| Formula | Space group | Case | Theory | Remark | Result |
|---|---|---|---|---|---|
| TlAsF6 | R-3 | - | DFT-HSE06 | - | atomic volume 16.9 Å³ per atom |
| ZrPtCuAl | F-43m, No. 216 | - | EAM (force field) | without LO-TO splitting | ω_max(Γ) 217 cm-1 |
| CsScSe2 | R-3m, No. 166 | - | SevenNet-l3i5 (machine-learned potential) | - | Voigt–Reuss–Hill shear modulus 19.44 GPa; Hill-averaged Young's modulus 49.61 GPa; single-crystal elastic constant C11 63.39 GPa; single-crystal elastic constant C12 22.33 GPa; single-crystal elastic constant C13 22.66 GPa; single-crystal elastic constant C33 70.33 GPa |
| Zr2MoCu | P4/mmm, No. 123 | - | DFT (LDA) | - | formation energy -0.13 eV/atom |
| Nb4Rh4Sn3Sb | P-43m, No. 215 | - | DFT (LDA) | - | formation energy -0.44 eV/atom |
| BaInCu2 | R3m, No. 160 | - | SevenNet-l3i5 (machine-learned potential) | - | formation energy -0.14 eV/atom |
| CoPdNi2 | R3m, No. 160 | +2.4% biaxial strain in the (0001) plane, other dimensions held | rMS-RPBEl | - | density of states within about 0.2 eV of the Fermi energy 1.162 states/eV per atom; average Fermi velocity 2.983 10⁵ m/s; spin polarization P close to the Fermi level -69.29 %; highest spin magnetic moment among all atomic sites 1.987 Bohr magnetons |
| Al4Se3S3 | Cm, No. 8 | -0.5% uniaxial strain along [001] | HSE06+D3(BJ) | without LO-TO splitting | ω_max(Γ) 526 cm-1 |